With DFT-LDA, we obtain for Li and Zr co-doped wurtzite GaN (8.33% and 16.7% of cation sites, respectively) (stress-free, one quasi-random Ga36Zr8Li4N48 cell, single domain) (remark: not checked against measurements) an elastic tensor component C11 of 279 GPa, an elastic tensor component C12 of 129 GPa, an elastic tensor component C13 of 108 GPa, an elastic tensor component C33 of 243 GPa and an elastic tensor component C44 of 73 GPa.